Calculated properties

We ran ωB97M-V//r2SCAN+rVV10 with a CCSD(T) cluster correction on the reaction O-Sb(NMe2)2* + H2O + H2O → O-Sb(NMe2)(OH)* + HNMe2 + H2O (co-reactant's ligand exchange; following O-H* + Sb(NMe2)3 → O-Sb(NMe2)2* + HNMe2; the grafted Sb is bonded to one O of the surface) on α-cristobalite SiO2(101) with 4.9 single Si-OH groups per nm² (surface cell area 1.63 nm²) (remark: not checked against measurements) and found that its E_ads of both co-adsorbed molecules before reaction (negative if bound) is -1.06 eV, its energy change on going from the separated reactants to the separated products is -0.11 eV, its reaction energy from separated reactants to adsorbed products, before desorption is -1.00 eV and its total desorption energy of the two gaseous products is 0.90 eV.